DFT results

| Formula | Symmetry | Case | Method | Remark | Result | lab value |
|---|---|---|---|---|---|---|
| Bi atom dissolved interstitially in amorphous La2O3 | - | averaged over the lowest-energy site in each cell | r²SCAN+rVV10 on r²SCAN geometries | not checked against measurements; a learned potential made the glass; charge or spin leaves the guest in some cells; a charge between them is left out, as it didn't stay on the guest | (3+/5+) defect level above the top of the valence band 0.27 eV | - |
| Al8SbAs7 | #216 | silicon at the arsenic position (SiAs), ordered-alloy cell, site 4b, Al coordination number 4, mean interatomic distance to these Al atoms 2.48 Å | HSE06 + a hydrogenic model with r²SCAN's band mass | not checked against measurements | (-/0) defect level above the top of the valence band 0.08 eV; (-/0) defect level below the bottom of the conduction band 1.58 eV | - |
| HZO | #7 | complex formed by an oxygen monovacancy and an oxygen monovacancy (VO–VO), on the O site with 2 Hf + 1 Zr neighbours at a mean 2.11 Å and the O site with 2 Hf + 2 Zr neighbours at a mean 2.19 Å, net spin 1 μB at charge +3 and 0 μB at charge +2, metastable configuration at charge +3 | HISS | one charge is never the lowest (negative U); the pair isn't bound at some charges; this method missed its lab check | (2+/3+) defect level above the top of the valence band 4.19 eV; (2+/3+) defect level below the bottom of the conduction band 2.30 eV | - |
| corundum (alumina) | - | interstitial silver atom (Ag_i), spin magnetic moments of 1 and 0 μB in charge states 0 and -1, respectively, metastable in charge state 0 | r²SCAN | one charge is never the lowest (negative U); this method missed its lab check | (-/0) defect level above the top of the valence band 5.51 eV; (-/0) defect level below the bottom of the conduction band 1.64 eV | - |
| cubic cadmium telluride | - | interstitial silver atom (Ag_i) | r²SCAN+rVV10 with HSE06 band edges + a hydrogenic model with r²SCAN's band mass | a lower state may be missing; spin-orbit coupling matters here, and is left out; less sure for a partly filled d or f shell | (0/+) defect level above the top of the valence band 1.56 eV; (0/+) defect level below the bottom of the conduction band 0.01 eV | - |
| C_Se substitution with a neighbouring V_Se on the far side of free-standing 1L 2H-MoSe2 | - | - | dielectric-dependent range-separated hybrid r²SCAN | the defect holds the carrier little better than the perfect sheet does; such values missed their lab check | (2-/-) defect level above the top of the valence band 2.57 eV; (2-/-) defect level below the bottom of the conduction band -0.14 eV; CTL (-1/-2) w.r.t. vacuum -3.41 eV | - |
| Zn4SeS3 | #215 | germanium at the selenium position (GeSe), ordered alloy | r²SCAN with HSE06 band edges | the host's gap may be too narrow | (0/+) defect level above the top of the valence band 1.02 eV; (0/+) defect level below the bottom of the conduction band 2.01 eV; (-/0) defect level above the top of the valence band 1.72 eV; (-/0) defect level below the bottom of the conduction band 1.32 eV; (2-/-) defect level above the top of the valence band 2.43 eV; (2-/-) defect level below the bottom of the conduction band 0.60 eV | - |
| ceria (CeO2) | - | strontium at the cerium position (SrCe) | r²SCAN with HSE06 band edges | r2SCAN misplaces the host's 4f levels; a charge may not be stable; the host's gap may be too narrow; the carriers probably lie mostly on the host's atoms | (0/2+) defect level above the top of the valence band 0.76 eV; (0/2+) defect level below the bottom of the conduction band 2.87 eV; (2-/0) defect level above the top of the valence band 0.98 eV; (2-/0) defect level below the bottom of the conduction band 2.65 eV | - |
| InGaZnO4 | P2/m | F on O's site next to Li on Zn's site, with its cations ordered, on the O site with 3 In + 1 Zn neighbours at a mean 2.12 Å, net spin 1 μB at charge +1 and 0 μB at charge 0, in a metastable form at charge +1 | HISS | this method missed its lab check | (0/+) defect level above the top of the valence band 0.72 eV; (0/+) defect level below the bottom of the conduction band 3.32 eV | - |
| monoclinic hafnium oxide | - | complex formed by nitrogen at the oxygen position and nitrogen at the oxygen position (NO–NO), at O sites with 3 Hf neighbors (average 2.08 Å) and 3 Hf neighbors (average 2.08 Å), spin moment 0 μB in the 0 charge state and 1 μB in the -1 charge state, with the -1 charge state in a metastable structure | r²SCAN | it has rearranged away from the named sites; one charge is never the lowest (negative U); this method missed its lab check | (-/0) defect level above the top of the valence band 4.15 eV; (-/0) defect level below the bottom of the conduction band 0.44 eV | - |
| cubic yttrium oxide | - | cobalt at the yttrium position (CoY), Y site with 6 O ligands, mean bond length 2.28 Å, net spin moment 4 μB when the charge is 0 and 3 μB when it is -1 | HISS | this method missed its lab check | (-/0) defect level above the top of the valence band 2.32 eV; (-/0) defect level below the bottom of the conduction band 4.10 eV | - |
| galena (PbS) | - | Er on Pb's site | DD-RSH-CAM + a hydrogenic model with r²SCAN's band mass | spin-orbit coupling matters here, and is left out; this method missed its lab check; 4f levels left out | (0/+) defect level above the top of the valence band 0.59 eV; (0/+) defect level below the bottom of the conduction band 0.00 eV | - |
| monoclinic ZrO2 | P21/c | Cu on Zr's site, net spin 1 μB at charge -2 and 0 μB at charge -3 | r²SCAN | this method missed its lab check | (3-/2-) defect level above the top of the valence band 3.31 eV; (3-/2-) defect level below the bottom of the conduction band 0.84 eV | - |
| Ir atom dissolved interstitially in amorphous Y2Si2O7 | - | averaged over the lowest-energy site in each cell | HSE06 on r²SCAN geometries | not checked against measurements; a learned potential made the glass | (2+/3+) defect level above the top of the valence band 2.48 eV; (+/2+) defect level above the top of the valence band 2.63 eV; (-/+) defect level above the top of the valence band 3.90 eV | - |
| rhombohedral barium titanate | - | ruthenium at the barium position (RuBa) | HSE06 | not converged with the cell's size; less sure for a partly filled d or f shell; the carriers may be the host's own; a charge may not be stable; the host's gap is unsure | (3-/-) defect level above the top of the valence band 3.78 eV; (3-/-) defect level below the bottom of the conduction band 0.38 eV | - |
| Al2SbAs | #115 | beryllium at the aluminum position (BeAl), ordered alloy | DD-RSH-CAM | spin-orbit coupling matters here, and is left out; may be too deep; this method missed its lab check | (-/0) defect level above the top of the valence band 0.28 eV; (-/0) defect level below the bottom of the conduction band 1.15 eV | - |
| α-Ga2O3 | R-3c | interstitial Au | HSE06 | a lower state may be missing; spin-orbit coupling matters here, and is left out; less sure for a partly filled d or f shell; an unsure finite-size correction; the host's gap may be too narrow; the guest may have taken a host atom's site; this method missed its lab check | (4+/5+) defect level above the top of the valence band 1.08 eV; (4+/5+) defect level below the bottom of the conduction band 3.55 eV | - |
| Al7BN8 | #8 | iridium at the aluminum position (IrAl), ordered-alloy cell, site 4b, N coordination number 4, mean interatomic distance to these N atoms 1.90 Å | r²SCAN with HSE06 band edges | spin-orbit coupling matters here, and is left out; less sure for a partly filled d or f shell; the host's gap may be too narrow | (+/2+) defect level above the top of the valence band 1.73 eV; (+/2+) defect level below the bottom of the conduction band 3.36 eV; (0/+) defect level above the top of the valence band 2.26 eV; (0/+) defect level below the bottom of the conduction band 2.82 eV; (-/0) defect level above the top of the valence band 2.90 eV; (-/0) defect level below the bottom of the conduction band 2.19 eV | - |
| c-silicon | - | complex formed by a substitutional antimony atom and a substitutional tellurium atom (SbSi–TeSi), ground-state configuration in each charge state | DD-r²SCAN | - | (0/+) defect level above the top of the valence band 0.96 eV; pressure dependence of the (+1/0) level above E_V, d(E_T − E_V)/dP -11 meV/GPa; pressure derivative of the (+1/0) level depth below the conduction-band minimum -6 meV/GPa | - |
| GaAl7N8 | #8 | palladium at the aluminum position (PdAl), ordered compound, not a random alloy, Wyckoff site 2a, 4 × N at d_avg = 1.90 Å | DD-RSH-CAM | less sure for a partly filled d or f shell | (2-/-) defect level above the top of the valence band 4.06 eV; (2-/-) defect level below the bottom of the conduction band 1.93 eV; (3-/2-) defect level above the top of the valence band 5.14 eV; (3-/2-) defect level below the bottom of the conduction band 0.85 eV | - |
| 2H-aluminum nitride | - | tungsten at the aluminum position (WAl), total magnetic moment 4 μB for q = -1 and 5 μB for q = -2 | DD-r²SCAN | - | (2-/-) defect level above the top of the valence band 5.71 eV; (2-/-) defect level below the bottom of the conduction band 0.94 eV | - |
| 4H-silicon carbide | #186 | complex formed by gallium at the silicon position and oxygen at the carbon position (GaSi–OC), ground-state configuration in each charge state | DD-r²SCAN | not checked against measurements | (-/0) defect level above the top of the valence band 3.13 eV; pressure dependence of the (0/-1) level above E_V, d(E_T − E_V)/dP 10 meV/GPa; pressure derivative of the (0/-1) level depth below the conduction-band minimum -7 meV/GPa | - |
| Ga7AlAs8 | #216 | interstitial gold atom (Au_i), ordered alloy | DD-RSH-CAM | a lower state may be missing; spin-orbit coupling matters here, and is left out; less sure for a partly filled d or f shell; this method missed its lab check | (-/+) defect level above the top of the valence band 1.28 eV; (-/+) defect level below the bottom of the conduction band 0.42 eV | - |
| monolayer phosphorene (free-standing) containing Ni_P | - | - | r²SCAN+rVV10 + SOC | depends on the cell's size; such values missed their lab check | (0/+) defect level above the top of the valence band -0.29 eV; (0/+) defect level below the bottom of the conduction band 1.32 eV; CTL (+1/0) w.r.t. vacuum -5.49 eV | - |
| Ni atom dissolved interstitially in amorphous Y2Si2O7 | - | averaged over the lowest-energy site in each cell | HSE06 on r²SCAN geometries | not checked against measurements; a learned potential made the glass | (2+/3+) defect level above the top of the valence band 0.58 eV; (+/2+) defect level above the top of the valence band 3.27 eV; (-/+) defect level above the top of the valence band 4.15 eV | - |
| C_Te–V_Te complex with both defects in the same Te plane of free-standing monolayer 2H-MoTe2 | - | - | rev-vdW-DF2 | such values missed their lab check | (0/+) defect level above the top of the valence band -0.20 eV; (0/+) defect level below the bottom of the conduction band 1.31 eV; CTL (+1/0) w.r.t. vacuum -5.28 eV; (-/0) defect level above the top of the valence band 0.78 eV; (-/0) defect level below the bottom of the conduction band 0.32 eV; CTL (0/-1) w.r.t. vacuum -4.30 eV | - |
| Ga3AlP4 | #215 | interstitial ruthenium atom (Ru_i), ordered alloy | DD-RSH-CAM | a lower state may be missing; less sure for a partly filled d or f shell; a charge may not be stable; this method missed its lab check | (2-/0) defect level above the top of the valence band 2.25 eV; (2-/0) defect level below the bottom of the conduction band 0.13 eV | - |
| wurtzite GaN | P63mc | In on Ga's site next to a vacancy of N, in its lowest form at each charge | r²SCAN | one charge would lose its carrier to a band; not checked against measurements | (+/2+) defect level above the top of the valence band -0.53 eV; pressure dependence of the (+2/+1) level above E_V, d(E_T − E_V)/dP -37 meV/GPa; pressure derivative of the (+2/+1) level depth below the conduction-band minimum 72 meV/GPa | - |
| cubic cadmium sulfide | #216 | interstitial lithium atom (Li_i) | DD-RSH-CAM + a hydrogenic model with r²SCAN's band mass | a lower state may be missing; this method missed its lab check | (0/+) defect level above the top of the valence band 2.65 eV; (0/+) defect level below the bottom of the conduction band 0.03 eV | CdS (P63mc): defect level below the conduction band 28.6 meV (for Li, donor, interstitial) |
| zinc-blende InP | F-43m | Re on In's site, net spin 2 μB at charge +2 and 1 μB at charge +1 | HSE06 | - | (+/2+) defect level above the top of the valence band 0.21 eV; (+/2+) defect level below the bottom of the conduction band 1.14 eV | - |
| ScAl7N8 | #8 | interstitial silicon atom (Si_i), ordered alloy | r²SCAN with HSE06 band edges | a lower state may be missing; not converged with the cell's size; the host's gap may be too narrow | (-/0) defect level above the top of the valence band 3.83 eV; (-/0) defect level below the bottom of the conduction band 1.51 eV | - |
| alpha-quartz silica | #154 | interstitial fluorine atom (F_i), spin magnetic moments of 0 and 1 μB in charge states +1 and 0, respectively, metastable in charge state 0 | DD-r²SCAN | the same atoms are lower as another defect | (0/+) defect level above the top of the valence band 2.49 eV; (0/+) defect level below the bottom of the conduction band 8.09 eV | - |